DFT results

Ba2Mg3AlGe4 (space group P-4m2), As substituting for Ge (site 1 of 3), 5% As by r2SCAN meta-GGA (remark: doubtful: the cells may differ in a second way, such as a distortion that only some of them made, so their differences needn't come from the stated change) => density of states within about 0.4 eV of the Fermi energy 0.193 states/eV per atom